Computed values

crystal & symmetry & system & functional & remark & formation energy [eV per atom] \\
\hline
AlSH & P1 & - & PET-OMat-S (machine-learned potential) & doubtful: it includes the strain energy of another functional's geometry & -0.6 \\
monoclinic Rb2GeBr3Cl2I & No. 8 & Cm-ordered, unlike-pair fraction 50% & PET-MAD-S 1.6 (machine-learned potential) & - & -1.4 \\